## reaction Rh(CH2CHCHCH)(Cp)* → Rh(Cp)* + CH2CHCHCH* on Rh(100)
harmonic transition-state theory on r2SCAN+rVV10//rev-vdW-DF2 results
remark: the same calculation in rev-vdW-DF2 missed its lab check on barriers; the barrier may be too low, as DFT didn't follow the whole path
log10 of the site-normalized backward rate constant in s⁻¹ at unit coverages, 300 °C: 4.2

## elementary step SiH₃CH₃* → CH₃* + SiH₃* over (Ni,Si)-terminated NiSi(010) indexed with b < a < c
harmonic transition-state theory on r2SCAN+rVV10//rev-vdW-DF2 results
remark: the same calculation in rev-vdW-DF2 missed its lab check on barriers; a pose with a barely broken bond is lower
log10 of the site-normalized backward rate constant in s⁻¹ at unit coverages, 300 °C: 0.3

## HCOOH* dissociating to HCO* + OH* on Ru(10-15) carrying 1.8 preadsorbed (EtCp) per square nanometre, in-plane cell area 1.69 nm²
harmonic transition-state theory on r2SCAN+rVV10//rev-vdW-DF2 results
remark: the same calculation in rev-vdW-DF2 missed its lab check on clean surfaces' barriers
log10 of the site-normalized backward rate constant in s⁻¹ at unit coverages, 300 °C: 0.0

## reaction Al(CH3)3* → Al(CH3)2* + CH3* on Al/Sc-terminated Al3Sc(111) precovered with 2.5 Me-amd per nm², 2.03 nm² cell, Me-amd: N,N'-dimethylacetamidinate
harmonic transition-state theory on r2SCAN+rVV10//rev-vdW-DF2 results
remark: the same calculation in rev-vdW-DF2 missed its lab check on clean surfaces' barriers; the barrier may be too high, as the path starts above the reactants' lowest state; the surface itself rearranges; the layer rearranges into a higher form than its reference, and a lower one may exist
log10 of the site-normalized backward rate constant in s⁻¹ at unit coverages, 300 °C: 1.3
base-10 logarithm of the reaction probability per incident gas molecule at 300 °C, if not blocked by the layer: -4.3

## reaction Ir(cod)(Cp)* + O* → Ir(cyclo[CCHCHCHCH])(cod)* + OH* on Ir(100), cod: 1,5-cyclooctadiene
harmonic transition-state theory on optB88-vdW//rev-vdW-DF2 results
remark: the same calculation in rev-vdW-DF2 missed its lab check on barriers; an adsorbate's ring lies on the surface, and has nearly left its metal
log10 of the site-normalized backward rate constant in s⁻¹ at unit coverages, 300 °C: -21.5

## the reaction Mo(PhMe)2* → Mo(cyclo[C(CH2)CHCHCHCHCH])(PhMe)* + H* on Mo(110)
harmonic transition-state theory on optB88-vdW//rev-vdW-DF2 results
remark: the same calculation in rev-vdW-DF2 missed its lab check on barriers; an adsorbate's ring lies on the surface, and has nearly left its metal
log10 of the site-normalized backward rate constant in s⁻¹ at unit coverages, 300 °C: -18.6

## CHCC(ads) → CH(ads) + C2(ads) on mixed-terminated (Si/Ti) Ti₅Si₃(0001)
harmonic transition-state theory on optB88-vdW//rev-vdW-DF2 results
remark: the same calculation in rev-vdW-DF2 missed its lab check on barriers; the program warned about an electronic state; an adsorbed atom has sunk below the surface
log10 of the site-normalized backward rate constant in s⁻¹ at unit coverages, 300 °C: -13.6

## the reaction Si3H8* → SiH3SiHSiH3* + H* on Co/Si-terminated CoSi(100) precovered with 1.9 (Cp) per nm², 1.56 nm² cell
harmonic transition-state theory on RPBE//rev-vdW-DF2 results
log10 of the site-normalized backward rate constant in s⁻¹ at unit coverages, 300 °C: 6.3
base-10 logarithm of the reaction probability per incident gas molecule at 300 °C, if not blocked by the layer: 0.0

## SiHCl₃* → SiHCl₂* + Cl* on a RuSi(110) slab (CsCl type, Ru/Si-terminated) with a preadsorbed Cl coverage of 7.2 nm⁻², in-plane cell area 0.97 nm²
harmonic transition-state theory on optB88-vdW//rev-vdW-DF2 results
remark: the same calculation in rev-vdW-DF2 missed its lab check on clean surfaces' barriers; the layer rearranges into a higher form than its reference, and a lower one may exist; an adsorbed state may be short-lived; the surface itself rearranges; DFT didn't follow the whole path
log10 of the site-normalized backward rate constant in s⁻¹ at unit coverages, 300 °C: 2.0

## reaction SiH₂Cl₂* → SiH₂Cl* + Cl* on Si-terminated NbSi₂(10-12) precovered with 7.8 CH₃O per nm², in-plane cell area 1.53 nm²
harmonic transition-state theory on rev-vdW-DF2 results
remark: this method missed its lab check on clean surfaces' barriers; the surface itself rearranges; the layer rearranges into a higher form than its reference, and a lower one may exist; only an estimate, as no saddle converged; further bonds break past the saddle
log10 of the site-normalized backward rate constant in s⁻¹ at unit coverages, 300 °C: 2.9
base-10 logarithm of the reaction probability per incident gas molecule at 300 °C, if not blocked by the layer: -15.5

## the reaction Co(EtCp)2* → Co(cyclo[C(CHCH3)CHCHCHCH])(EtCp)* + H* on Co(0001)
harmonic transition-state theory on rev-vdW-DF2 results
remark: this method missed its lab check on barriers; an adsorbate's ring lies on the surface, and has nearly left its metal
log10 of the site-normalized backward rate constant in s⁻¹ at unit coverages, 300 °C: -1.6

## SiH₃Cl(ads) → SiH₃(ads) + Cl(ads) on RhSi(011) (MnP structure, b < a < c), Si termination, Si precoverage 12.6 nm⁻², in-plane cell area 1.58 nm²
harmonic transition-state theory on r2SCAN+rVV10//rev-vdW-DF2 results
remark: the same calculation in rev-vdW-DF2 missed its lab check on clean surfaces' barriers; the surface itself rearranges; the search may have missed a lower arrangement of the layer
log10 of the site-normalized backward rate constant in s⁻¹ at unit coverages, 300 °C: -0.2

## the reaction COH* → OH* + C* on Si-terminated HfSi(210) (axes b < c < a)
harmonic transition-state theory on r2SCAN+rVV10//rev-vdW-DF2 results
remark: the same calculation in rev-vdW-DF2 missed its lab check on barriers; the surface itself rearranges
log10 of the site-normalized backward rate constant in s⁻¹ at unit coverages, 300 °C: -2.7

## the reaction TaCp(CO)4* → Ta(cyclo[CCHCHCHCH])(CO)4* + H* on N-terminated ε-TaN(10-11)
harmonic transition-state theory on r2SCAN+rVV10//rev-vdW-DF2 results
remark: the same calculation in rev-vdW-DF2 missed its lab check on barriers; an adsorbate's ring lies on the surface, and has nearly left its metal; a lower path, on which other bonds change too, may exist
log10 of the site-normalized backward rate constant in s⁻¹ at unit coverages, 300 °C: -5.7

## reaction Ru(EtCp)2* → Ru(cyclo[C(CH2CH2)CHCHCHCH])(EtCp)* + H* on Al/Ru-terminated RuAl(110)
harmonic transition-state theory on rev-vdW-DF2 results
remark: this method missed its lab check on barriers; an adsorbate's ring lies on the surface, and has nearly left its metal
log10 of the site-normalized backward rate constant in s⁻¹ at unit coverages, 300 °C: -5.6

## HI* dissociation into H* and I* on O-precovered, Si-terminated tetragonal MoSi₂(112) (14.5 O/nm²), in-plane cell area 1.24 nm²
harmonic transition-state theory on rev-vdW-DF2 results
remark: this method missed its lab check on clean surfaces' barriers; the surface itself rearranges; the layer rearranges into a lower form than its reference; the layer has a lower arrangement that the search missed; may include a further rebuilding of the surface
log10 of the site-normalized backward rate constant in s⁻¹ at unit coverages, 300 °C: -8.1

## the reaction Al(Me-amd)(C2H5)2* → Al(Me-amd)(C2H5)* + C2H5* on Al-terminated NiAl(100), Me-amd: N,N'-dimethylacetamidinate
harmonic transition-state theory on rev-vdW-DF2 results
remark: this method missed its lab check on barriers
log10 of the site-normalized backward rate constant in s⁻¹ at unit coverages, 300 °C: 1.8
log10 of the reaction probability per gas-surface collision at 300 °C: 0.0

## SiH₂Cl₂* → SiH₂Cl* + Cl* on Si-terminated C54-TiSi₂(111) with 5.9 I/nm² preadsorbed, in-plane cell area 1.36 nm²
harmonic transition-state theory on optB88-vdW//rev-vdW-DF2 results
remark: the same calculation in rev-vdW-DF2 missed its lab check on clean surfaces' barriers; the surface itself rearranges; the layer has a lower arrangement that the search missed; counts from the reactant's rearranged layer; the saddle is mainly another motion than the bond's breaking
log10 of the site-normalized backward rate constant in s⁻¹ at unit coverages, 300 °C: 1.8

## reaction W(Cp)* → W(cyclo[CCHCHCHCH])* + H* on W(110)
harmonic transition-state theory on RPBE//rev-vdW-DF2 results
remark: an adsorbate's ring lies on the surface, and has nearly left its metal
log10 of the site-normalized backward rate constant in s⁻¹ at unit coverages, 300 °C: 7.5